Crystal	Case	Method	Remark	Initial-state O 1s core-level binding energy shift relative to the O average in the defect-free film [eV]	Change in the atom's initial-state O 1s binding energy on introducing the defect [eV]
InGaZnO4 in the amorphous phase	O atom (bonded to 3 In, 1 Ga and 1 Zn; to 2 In, 1 Ga and 1 Zn without the defect; 3.92 Å from the defect) at interstitial H (charge -1; as a hydroxyl; nearest metals Zn at 2.6 Å, Ga at 2.7 Å, In at 2.7 Å, Zn at 2.8 Å and Ga at 2.8 Å)	DFT-r2SCAN	not checked against measurements; a learned potential made the glass; metals trap two of the electrons, and in HSE06 such forms are almost never as stable as charge +1; without the cell's charged background, about 0.2 eV higher per unit of positive charge; with the core hole its sign may differ	0.05	0.13